Calculated properties

crystal  space group  case  method  remark  electron effective mass m* [m₀]  lab value
AgAlSnTe4  I-4  -  BEEF-vdW  -  0.41  -
RbKH₂S₂O₆  P1  +3% axial strain in the [001] direction  DFT-r2SCAN  -  1.55  -
KAgPbSe₂ (potassium silver lead selenide)  P2/c  -  DFT-r2SCAN  -  0.56  -
CO₂  Pa3̄  at 1 GPa  DFT-PBEsol  -  0.74  -
BaAgAlF₆ (barium silver aluminum fluoride)  P312  at 1.5 GPa  AM05  -  0.61  -
SbF₃  P6₃/mmc  -  HSE03  -  4.97  -
C₂HgN₂  I4̄2d  at 4 GPa  HSE06+D3  -  1.19  -
CAl₄Cl₆O  R3m  at 1 GPa  rMS-RPBEl  doubtful  1.47  -
C28H24N2O4S4  P-1  at 2 GPa  r²SCAN+D3(BJ)  -  1.67  -
AgBC₄PN₃  R3m  uniaxial [112̄0] strain of +2.4%, laterally clamped  DFT-HSE06  -  3.35  -
Cs₂InBiBr₆ (cesium indium bismuth bromide)  Fm3̄m  biaxially strained by -1% in the (001) plane  DFT-HSE06  -  0.19  -
AsNO  I2₁2₁2₁  -  DFT-r2SCAN  -  0.49  -
TaSb₂BiO₁₀  Cm  at 8 GPa  DFT-PBEsol  -  0.42  -
3R-Lu₂CCl₂  -  -  rev-vdW-DF2  -  0.45  -
CaWO4  I41/a  -  DFT (LDA)  -  3.77  -
low cristobalite (SiO₂)  -  -  PBEsol+D3  -  0.60  SiO2 (amorphous): electron mass 0.5 m_e (film, tunnelling effective mass, thermally grown thin oxide, Fowler-Nordheim tunnelling)
AgAlSiTe₂Se₂  P1  -  DFT-r2SCAN  -  1.06  -
SrZnO₂ (strontium zinc oxide)  R3̄m  +2% equibiaxial strain in (101̄0), other strain components zero  DFT-r2SCAN  -  0.52  -
KLiSn₄Cl₁₀ (potassium lithium tin chloride)  I422  at 4.5 GPa  DFT-r2SCAN  -  0.46  -
Na4CdAs2  R-3m  -  DFT-PBEsol  -  0.14  -
AgGaSe₂O₈  C2/m  uniaxial [001] strain of +3.6%, laterally clamped  DFT-PBEsol  -  0.41  -
In₂AlN₃ (indium aluminum nitride)  Cm  -  mBJ  -  0.20  -
Rh₄Sb₄SeS₃  R3  -  DFT-r2SCAN  -  2.12  -
ZrTiPd₂Si₂ (zirconium titanium palladium silicide)  R3m  biaxially strained by +0.8% in the (112̄0) plane  AM05  doubtful  0.94  -